{"formula": "Y2PdInSn4", "sg": "P4/mmm", "xc": "LAK", "mean density of states in a window of roughly ±0.2 eV centred on EF [states/eV per atom]": 0.436}
{"formula": "MgAg4Cd2Sn", "sg": "R-3m", "case": "-1.5% uniaxial strain along [0001], other dimensions held", "xc": "PBE", "mean density of states in a window of roughly ±0.2 eV centred on EF [states/eV per atom]": 0.267, "strain energy [meV atom⁻¹]": 1.810, "uniaxial tensile stress (negative in compression) [GPa]": -1.608}
{"formula": "Al1 Ni1", "sg": "Cmcm, #63", "xc": "PBE", "mean density of states in a window of roughly ±0.2 eV centred on EF [states/eV per atom]": 0.420, "Fermi velocity averaged over the Fermi surface [10⁵ m/s]": 6.136}
{"formula": "ordered Ca₀.₅Sr₀.₅Hg", "sg": "Fm3̄m, #225", "xc": "r2SCAN", "mean density of states in a window of roughly ±0.2 eV centred on EF [states/eV per atom]": 0.582, "Fermi velocity averaged over the Fermi surface [10⁵ m/s]": 7.354}